Computed values

## CH2CH2I adsorbed on Mo(110) already carrying 10.7 F adatoms per square nanometre, supercell area of 1.12 nm²
rev-vdW-DF2 results
remark: this method missed its lab check on clean surfaces; the layer rearranges into a higher form than its reference, and a lower one may exist; an adsorbed state may be short-lived; the layer has a lower arrangement that the search missed
formation energy (against CH4(g), HI(g) and H2(g)): 0.70 eV

## CHCCCHCO on Rh(100)
RPBE//rev-vdW-DF2 results
remark: the same calculation in rev-vdW-DF2 missed its lab check
formation energy (against CH4(g), H2O(g) and H2(g)): 7.42 eV

## missing oxygen atom near the interface of o-HfO2(100) on a-SiO2, 4.5 Å into the orthorhombic HfO2 from interface 1, at a site bonded to 3 Hf, Fermi level at the VBM of orthorhombic HfO2, against O2 molecules
r2SCAN results
remark: one site in one model; a nearby site is lower; a lower state of another sort isn't counted; not checked against measurements
formation energy (charge +2): 0.44 eV

## near-interface As vacancy at Al2O3 on As-terminated GaAs(001), 9.4 Å into the GaAs from interface 1, the upper As-terminated (001) face of GaAs against Al2O3, at a site bonded to 4 Ga, Fermi level at the VBM of GaAs, against grey As
r2SCAN results
remark: one site in one model; not checked against measurements
formation energy (charge +3): 3.78 eV
formation energy (charge +2): 3.63 eV
formation energy (charge +1): 3.18 eV
formation energy (charge 0): 3.66 eV
formation energy (charge -1): 4.09 eV

## SiCl2F adsorbed on Co/Si-terminated CoSi2(110)
r2SCAN+rVV10//rev-vdW-DF2 results
remark: the same calculation in rev-vdW-DF2 missed its lab check
formation energy (against HF(g), SiH4(g), HCl(g) and H2(g)): -4.12 eV

## atomic H adsorbed on Ru/Si-terminated CsCl-type RuSi(110) precovered with 12.3 H per nm², supercell area of 0.97 nm²
rev-vdW-DF2 results
remark: this method missed its lab check on clean surfaces
formation energy (against H2(g)): -0.04 eV
change in adsorption energy from the clean surface (positive if weaker): 0.19 eV

## SiH2CH3 adsorbate on the Si-terminated (011) surface of PtSi (axis setting b < a < c) precovered with 17.7 Pt atoms per nm², supercell area of 1.58 nm²
r2SCAN+rVV10//rev-vdW-DF2 results
remark: the same calculation in rev-vdW-DF2 missed its lab check on clean surfaces; an adsorbed state may be short-lived
formation energy (against CH4(g), SiH4(g) and H2(g)): -1.11 eV
change in adsorption energy from the clean surface (positive if weaker): -0.19 eV

## SiH3SiHSiH3 bound to the Si-terminated (210) face of TiSi (unit cell with b < c < a)
r2SCAN+rVV10//rev-vdW-DF2 results
remark: the same calculation in rev-vdW-DF2 missed its lab check; an adsorbate has partly split
formation energy (against SiH4(g) and H2(g)): -2.46 eV

## CH3CH(CH3)NH* on Al/Cu-terminated η2-CuAl(001), Miller indices in the b < c < a setting
r2SCAN+rVV10//rev-vdW-DF2 results
remark: the same calculation in rev-vdW-DF2 missed its lab check
formation energy (against CH4(g), NH3(g) and H2(g)): 0.90 eV

## NH2NH on the hfac-covered Ir(111) surface (1.9 hfac nm⁻²), 1.61 nm² cell, hfac: hexafluoroacetylacetonate
RPBE//rev-vdW-DF2 results
remark: the same calculation in rev-vdW-DF2 missed its lab check on clean surfaces
formation energy (against NH3(g) and H2(g)): 1.38 eV

## indium substituting for hafnium near the interface of amorphous HfO2 on amorphous InGa3Zn2O8, a-HfO2 side of interface 2, 5.7 Å in, bonded to 7 O, EF = E_VBM of amorphous InGa3Zn2O8, against elemental tetragonal In and hcp Hf
HSE06 results
remark: one site in one model; includes a wider rearrangement of the stack; a hybrid's energy for a metal is a doubtful reference; not checked against measurements
formation energy (charge -1): 8.63 eV

## CH2C(CH)N* on Al/Cu-terminated θ-CuAl2(101)
r2SCAN+rVV10//rev-vdW-DF2 results
remark: the same calculation in rev-vdW-DF2 missed its lab check
formation energy (against CH4(g), NH3(g) and H2(g)): 3.53 eV